Simulation summary

Formula & Symmetry & System & Functional & Remark & Result \\
\hline
CdZnTe$_{2}$ & P3m1 & $\mathrm{Li_{Zn}}$ & DFT-HSE06 & - & (0/−1) CTL above the VBM 0.08 eV; (0/−1) CTL below the CBM 1.61 eV \\
Cu2GeS3 & Imm2 & Cu and Ge on each other's sites, charge: 0 & DFT-r2SCAN & - & swap energy ΔE$_{swap}$ for two nearby atoms 1.58 eV \\
Ge(SeO3)2 & P21/c & Tb on Ge's site, in the growth that favours it most & r²SCAN with HSE06 band edges & - & formation energy with the Fermi level at midgap 2.03 eV \\
GaAl$_{7}$O$_{12}$ (01$\bar{1}$2) surface & R$\bar{3}$ & outermost layer half a plane of O, subsurface 4 O and 4 Al & DFT-r2SCAN & - & surface energy per unit area 2.35 J/m2 \\
Bi$_{2}$Ti$_{4}$O$_{11}$ (20$\bar{1}$) surface & C2/c & outermost layer O (out of BiTiO$_{2}$), subsurface BiTiO (out of BiTiO$_{2}$) and O & DFT-r2SCAN & - & filled surface-state position with respect to the VB maximum 0.28 eV; direction-averaged surface stress (tensile positive) 2.2 N/m \\
ErMoO$_{4}$F & P2$_{1}$/c & $\mathrm{H_{i}}$, in the growth that favours it most & r²SCAN with HSE06 band edges & - & formation energy with the Fermi level at midgap -0.06 eV \\
TiVN$_{2}$ & P4/mmm & $\mathrm{Vac_{V}}$[0], V-rich & DFT-r2SCAN & - & formation energy 1.89 eV \\
orthorhombic ZrMo$_{2}$O$_{8}$ (010) surface & - & outermost layer half a plane of O, subsurface O, Mo, 2 O, Zr, half a plane of O and O, from the bulk band edges & DFT-r2SCAN & - & E$_{vac}$ − E$_{VBM}$ 10.30 eV \\
mawsonite (Cu$_{6}$Fe$_{2}$SnS$_{8}$) & - & (110) surface plane, outermost layer half a plane of Cu, subsurface 2 S, from the bulk band edges & DFT-r2SCAN & - & E$_{vac}$ − E$_{VBM}$ 5.39 eV \\
HfSiO4 & I41/amd & P on Si's site next to Si on Hf's site & DFT-HSE06 & - & E$_{b}$ for E$_{F}$ at midgap (energy cost of separating the pair) 0.64 eV; E$_{b}$ for neutral defects (energy cost of separating the pair) 2.29 eV \\
KPb2Br5 & I4/mcm & (112) surface, ending in half a plane of Br over half a plane of K2Pb2, Br, half a plane of Br and Pb, from the bulk band edges & r²SCAN+rVV10 & - & electron affinity 3.01 eV \\
BaAl$_{4}$ (101) surface & I4/mmm & outermost layer half a plane of Ba, subsurface Al & DFT-r2SCAN & - & change in distance of the outermost Ba atoms from the slab midplane on relaxation -0.07 Å \\
Ba$_{2}$V$_{0.5}$Fe$_{0.5}$O$_{4}$ & P2$_{1}$/c & substitutionally disordered alloy & r²SCAN+U & - & mean first-shell distance R for V–O pairs 1.71 Å; mean first-shell distance R for Fe–O pairs 1.88 Å \\
HgCdO2 & R-3m & interstitial O, in equilibrium with the phases into which the crystal would decompose & r²SCAN with HSE06 band edges & further charges may be stable & formation energy with the Fermi level at midgap 2.44 eV \\
orthorhombic MgGeN$_{2}$ & Pna2$_{1}$ & $\mathrm{Ge_{Mg}}$, in the growth that favours it most & r²SCAN with HSE06 band edges & further charges may be stable & formation energy in the +2 charge state with the Fermi level at the valence band maximum -2.30 eV; formation energy in the +1 charge state with the Fermi level at the valence band maximum 0.95 eV; formation energy in the 0 charge state with the Fermi level at the valence band maximum 4.01 eV \\
CuAu-type InGaAs$_{2}$ & - & $\mathrm{V_{Ga}}$-$\mathrm{Te_{As}}$, an ordered alloy & DFT-HSE06 & v_Ga can rearrange into a lower defect & E$_{b}$ for E$_{F}$ at the VBM (energy cost of separating the pair) 0.74 eV; E$_{b}$ for E$_{F}$ at midgap (energy cost of separating the pair) 1.05 eV; E$_{b}$ for E$_{F}$ at the CBM (energy cost of separating the pair) 1.28 eV; E$_{b}$ for neutral defects (energy cost of separating the pair) 1.37 eV \\